First-principles data

Task: estimate the HSE result for Pt substituting for Pd in Ca6Pd2Ge [P31m] (1 in 6).
Answer: DOS near EF (about ±0.4 eV) 0.462 states/eV per atom